- Hf(OiPr)4 adsorbed on bare W(110), molecular adsorbate, areal density 0.67 nm⁻²: r2SCAN+rVV10 shortest Hf(adsorbate)-W(surface) bond length 2.77 angstrom, shortest O(adsorbate)-W(surface) bond length 2.08 angstrom, largest adsorption-induced change in Hf-O bond length 0.237 angstrom, largest adsorption-induced change in C-O bond length 0.037 angstrom, largest adsorption-induced change in C-H bond length 0.017 angstrom